Simulation summary

* Ag32CrSc31 (Im-3m): r2SCAN magnetization M 0.06 μB per atom
* IrV2B2 (Pnnm): r2SCAN magnetization M 0.00 μB per atom
* UNiBa2O6 (Fm-3m): r2SCAN+U (remark: the magnetic order is undecided) magnetization M 0.20 μB per atom
* IrZr2 (I4/mcm): PBEsol magnetization M 0.00 μB per atom